Simulation summary

Si, vanadium in an interstitial position, charge +1, spin 2, about D2d symmetry, nucleus: Si with 4 Si at 2.35 to 2.41 Å and 1 V at 2.74 Å, 2.74 Å from the atom with the most spin, mean of 4 alike by r2SCAN on HSE06 geometries (remark: the ground state is unsure) → Voronoi atomic spin population ρ 0.084 electrons
Nb (Im-3m), free-standing 3.05 nm thick (110) film, 13 atomic layers, 300 K, current along [001] by PBEsol on rescaled r2SCAN geometries (remark: not checked against measurements) → ballistic Landauer conductance per width 68.3 G₀/nm, Sharvin conductance per unit area 1.75 ×10¹⁵ S/m², ballistic conductance per unit area normalised by its bulk value 0.887, conductivity ratio σ/σ_bulk assuming equal, constant relaxation times 0.811
methylated amorphous SiO2 with 2.8 Si-CH3/nm² and 1.4 OH/nm² (model of SiOCH), reaction O-H* + HfCp2Me2 → O-Hf(C5H5)2Me* + CH4 (HfCp2Me2 = bis(cyclopentadienyl)dimethylhafnium), 1.45 nm² cell, gas at 10 Pa by transition-state theory on HSE06-D3(BJ)//r2SCAN+rVV10 (remark: not checked against measurements; one patch of a glass that a learned potential made; the slab may have a lower form) → Arrhenius activation energy for desorption of the gaseous product at 250 °C 0.07 eV, log10 of the rate coefficient for desorption of the gaseous product in s⁻¹ at 250 °C 11.8
pristine α-Al2O3(0001), ordered monolayer of the thiol C12H26S (R-SH → RS* + H*, R = dodecyl, H* on a surface anion), 2.56 molecules per nm², 1 per cell by optB88-vdW on rev-vdW-DF2 geometries (remark: this kind of calculation missed its lab check; such changes were mostly too negative) → change in work function after coating, taken as the vacuum-level step with band bending neglected 1.00 eV
sinoite (Si2ON2), Mo in an interstitial position by hybrid DFT (HSE06) → distance between Mo and its nearest neighbor N in the -4 charge state 2.32 angstrom
InGaZnO4 with an amorphous structure, In atom (bonded to 6 O; 3.92 Å from the defect) at an O vacancy holding two H (charge +2; as one H on metal and a hydroxyl; the missing O was bonded to 1 In and 2 Ga; nearest metals Ga at 1.9 Å, Ga at 2.1 Å, In at 2.3 Å, Zn at 2.9 Å and Zn at 3.1 Å) by HSE06 on r2SCAN geometries (remark: such values missed their lab check, which had only other elements; a learned potential made the glass; includes a lasting rearrangement of the glass; the sign means little, as η is near 1) → ¹¹⁵In quadrupolar coupling constant C_Q 127 MHz
Σ5 (210)[001] symmetrical tilt grain boundary of CsCl-type NiAl with interstitial hydrogen, 2.73 solute atoms per nm² by r2SCAN + Landauer transport (remark: this method missed its lab check on pure metals' clean boundaries; may not be converged) → ΔγGB (specific resistance change from the clean GB) 0.043 fΩ m², area-normalized resistance 0.860 fΩ m², average probability of electron reflection 46.7 %, G/A (Landauer) 0.5430 ×10¹⁵ S/m²
SiH4 adsorbed on hydroxylated β-Ga2O3(010), with 5.8 terminal OH and 5.8 bridging OH per nm², coverage 0.73 per nm², intact by HSE06-D3//r2SCAN+rVV10 (remark: not checked against measurements) → adsorption energy, negative when adsorption is favourable -0.37 eV
Pb atom dissolved interstitially in amorphous Si3N4, Fermi level at mid-gap by r2SCAN+rVV10 on r2SCAN geometries (remark: not checked against measurements; a learned potential made the glass; no lower charge was tried; the guest binds to a flaw of the glass in some cells) → most stable charge state 0.00 e
ZrSiO4 (No. 141), Ir atom occupying a Zr lattice site by DD-RSH-CAM → ZPL (e⁻ capture at q = 0) 4.73 eV, reorganization energy for electron capture by the q = 0 defect 0.89 eV, average vibrational quantum for electron capture by a centre of charge 0 98 meV, lower bound to the Huang-Rhys S factor for electron capture at a centre in charge state 0 9.0, classical electron capture barrier ΔEb (initial charge 0) 4.17 eV, emission maximum assuming radiative electron capture by a center of charge 0 3.84 eV
in-layer S interstitial in free-standing 2H Janus MoSSe monolayer by r2SCAN+rVV10 + spin-orbit coupling (remark: the same atoms are lower as another defect; such values missed their lab check) → (0/-) thermodynamic transition level above the valence band edge 1.90 eV, (0/-) thermodynamic transition level below the conduction band edge -0.31 eV, (0/-1) transition level referenced to vacuum -3.91 eV
fluorite-type PtAl2, r2SCAN structure by r2SCAN + spin-orbit coupling + Boltzmann transport with a constant relaxation time (remark: the same calculation in r2SCAN missed its lab check on Hall coefficients for a constant mean free path) → ordinary low-field Hall coefficient RH at 295 K (negative for electrons) 0.988 ×10⁻¹⁰ m³/C
surface-bound CH3CCH on aluminum-terminated Al3Ti(110) by detailed balance with unit sticking on optB88-vdW//rev-vdW-DF2 (remark: the same calculation in rev-vdW-DF2 missed its lab check on binding energies) → log10 of the desorption rate constant in s⁻¹ at 200 °C -3.5, log10 of the desorption rate constant in s⁻¹ at 300 °C 0.1, log10 of the desorption rate constant in s⁻¹ at 400 °C 2.7
transition state of the gas-phase silylation Co(tmeda)Cl2 + Si2H6 → Co(tmeda)(SiH3)Cl + SiH3Cl, quartet path; tmeda: tetramethylethylenediamine by ωB97X-D3(BJ) → bond-breaking Co···Cl distance 2.73 angstrom, Co–Cl Mayer BO (bond being broken) 0.25, d(Si–Si) of the breaking bond 2.54 angstrom, Mayer bond order for the silicon–silicon bond being cleaved 0.58, r(Co–Si) for the bond being formed 2.57 angstrom, Co–Si Mayer bond order (forming bond) 0.46
ZrO2 (polar orthorhombic, Pca2_1) co-doped with Gd on 3.12% and Sc on 3.12% of cation sites, with charge-compensating vacancies on 1.56% of the O sublattice, stress-free, one quasi-random Zr30GdScO63 cell, uniform polarization reversal with oxygen crossing the cation planes, through Pbcm by DFT (r2SCAN) (remark: the same calculation in r2SCAN+rVV10 missed its lab check; real films switch at far lower fields) → intrinsic coercive field from the maximum slope of the switching path, forward 15.5 MV/cm, backward-switching intrinsic Ec, from the steepest gradient of the energy–polarization path 14.9 MV/cm
first transition state in the aqueous cleavage of the Ge-Ge bond of Ge(GeH3)3-GeH3 (a cluster model of germanium) by F⁻, 3 further explicit waters, etchant at 1 mol/L, direct path with no adduct; at this point: Ge-F forms and Ge-Ge breaks by ωB97M-V/SMD//B3LYP-D4 → Wiberg index of the scissile Ge–Ge bond to the leaving group 0.06, intrinsic atomic orbital partial charge on the central germanium atom 0.45 e, IAO-derived partial atomic charge on the Ge being displaced -0.39 e, Ge-F Wiberg bond order (forming bond) 0.52
interstitial H near the interface of Si0.5Ge0.5 on Si(001) with the Si0.5Ge0.5 coherently strained, 6.8 Å into the Si from interface 1, bonded to 2 Si at charge +1, bonded to 1 Si at charge -1 by hybrid DFT (HSE06) (remark: one site in one model; a metastable level; this method missed its lab check; includes rebonding) → ET,vert(-1→0) − EV(Si0.5Ge0.5) -0.19 eV, lattice relaxation energy following the vertical -1 → 0 transition 0.31 eV, total mass-weighted displacement, 0/-1 5.1 amu^½ Å
tetragonal ZrO2:Ti (P42/nmc, Ti at 6.25% of cations), clamped to the polar phase's (111) plane at -3% biaxial strain, in its own lowest orientation, one quasi-random Zr30Ti2O64 cell by r2SCAN+rVV10 (remark: the tetragonal cell is distorted, and is tetragonal only on average) → Bader charge of Ti (average) 2.34 e, Bader charge of Zr (average) 2.69 e, Bader charge of O (average) -1.33 e
ZrI2 adsorbed on Si-terminated ZrSi2(021) (axes c < a < b) by RPBE//rev-vdW-DF2 (remark: the same calculation in rev-vdW-DF2 missed its lab check) → reaction energy of formation from solid zirconium, gaseous HI and gaseous H2 -3.78 eV
the gas-phase reaction CrF → Cr + F by a collision-limit estimate on ωB97M-V//PBE0-D3(BJ) (remark: not checked against measurements) → maximum possible log10 k∞ at 200 °C, k∞ in s⁻¹ -38.3, maximum possible log10 k∞ at 300 °C, k∞ in s⁻¹ -29.0, maximum possible log10 k∞ at 400 °C, k∞ in s⁻¹ -22.5
baddeleyite-type HfO2, Ar in an interstitial position by r2SCAN with HSE06 band edges (remark: the carriers may be the host's own; a lower state may be missing) → ZPL (e⁻ capture at q = +2) 3.96 eV, reorganization energy for electron capture by the q = +2 defect 3.37 eV, average vibrational quantum for electron capture by a centre of charge +2 53 meV, lower bound to the Huang-Rhys S factor for electron capture at a centre in charge state +2 63.8, classical electron capture barrier ΔEb (initial charge +2) 0.03 eV
electron-impact dissociative attachment of MoHF4 gas forming MoF4 and H⁻ by CCSD(T)//ωB97X-D3(BJ) (remark: not checked against measurements) → thermochemical onset at 0 K 1.09 eV
bare Mo(110), reaction [CH2O]* + HfCl4 → Cl* + [CH2O]HfCl3* at a full inhibitor layer of trimethoxy(propyl)silane (bound by Si(nPr)(OMe)3 → SiC5H13O2* + CH2O* + ½ H2; 2.0 per nm²), 1.54 nm² cell, gas at 10 Pa by transition-state theory on optB88-vdW//r2SCAN+rVV10 (remark: not checked against measurements; with estimated vibrations) → log10 k_fwd (k_fwd in s⁻¹, adsorbed reactant) at 250 °C 3.6
Si substituting for Co at the coincidence interface of B20 CoSi(001) with Ti(0001), one antisite atom per 1.15 nm², matched at 6:15 surface cells, rotated by 0°, Ti strained by 3.4% and -0.5% by DFT (r2SCAN) (remark: not checked against measurements; an idealized interface, with no sites tried inside the Ti; the partner has distorted; a lower, rearranged form isn't counted; may not be fully relaxed; the host has moments that may be an artifact; the interface was relaxed in a higher electronic state) → segregation energy at the most stable site, relative to a substitutional site in bulk CoSi (negative = favorable segregation) -2.18 eV
an isolated pair of neutral Be and Mn atoms, lowest electronic state found, classical scattering by the repulsive part of the potential, Mn striking Be at rest, by laboratory energy by scalar-relativistic r2SCAN (remark: not checked against measurements) → nuclear contribution to the stopping cross section at 710 eV 287 eV Å², nuclear contribution to the stopping cross section at 2129 eV 458 eV Å², nuclear contribution to the stopping cross section at 7096 eV 629 eV Å², nuclear contribution to the stopping cross section at 21288 eV 737 eV Å²
bilayer of GaSe-type Ga2SSe (Se-Ga-Ga-S from the bottom) on H-MoTe2 midway between AbA BccB and AbA CaaC stacking, sites lettered from the bottom, anions in capitals, strained to a common lattice by optB86b-vdW (remark: not checked against measurements) → out-of-plane potential difference (top minus bottom, in vacuum) -219.3 mV
gaseous AlMe(OiPr), name: isopropoxo(methyl)aluminium by PBE0-D3(BJ)//ωB97X-D3(BJ) (remark: not checked against measurements) → IP_vert 7.26 eV, AIE 6.34 eV, E(neutral) − E(anion) with both at the neutral equilibrium geometry 0.72 eV, adiabatic electron affinity (EA_a) 1.04 eV, anion vertical detachment energy 1.29 eV
decomposition of adsorbed SiH2OCH(CH2N(CH3)2)(CH3) to adsorbed dmap and SiH2 on silicon-terminated NiSi2(111), dmap: 1-dimethylamino-2-propoxide by rev-vdW-DF2 → O-Si bond length in the transition state (breaking bond) 2.14 angstrom, absolute value of the transition-state imaginary frequency, frozen slab 42 cm⁻¹, total net Bader charge of the adsorbed species in the TS geometry -0.34 e, ZPE difference between transition state and initial state -0.08 eV
amorphous Ga-Zn-O with Ga:Zn = 5:1, Ga atom (neighbours O at 1.81, 1.87, 1.91 and 1.94 Å; nearest metal Ga at 3.11 Å; 2.3 Å from the defect) at interstitial H (charge 0; as H on metal; nearest metals Ga at 2.0 Å, Ga at 2.1 Å, Ga at 2.3 Å, Ga at 2.5 Å and Ga at 3.0 Å) by LAK on r2SCAN geometries (remark: a learned potential made the glass; the isotropic part lacks core polarization; this form is never the stable one in HSE06) → ⁶⁹Ga Fermi-contact hyperfine constant -70.4 MHz, smallest-magnitude principal value of the ⁶⁹Ga hyperfine tensor -67.6 MHz, principal ⁶⁹Ga HFCC (middle in magnitude) -69.6 MHz, ⁶⁹Ga hyperfine principal value (largest in magnitude) -74.1 MHz
gaseous Ti(SiCl3)Cl2, name: dichloro(trichlorosilyl)titanium by ωB97M-V//ωB97X-D3(BJ) (remark: not checked against measurements) → adiabatic electron affinity (EA_a) 2.49 eV
the reaction Ti(N(CH3)2)4* → Ti(N(CH3)2)3* + N(CH3)2* on Si-terminated C54-TiSi2(111) by RPBE//rev-vdW-DF2 → TS energy vs. gas-phase reactant 0.64 eV
BaRh2P2 (No. 139), r2SCAN structure by DFT (PBEsol) → average Fermi velocity 4.86 ×10⁵ m/s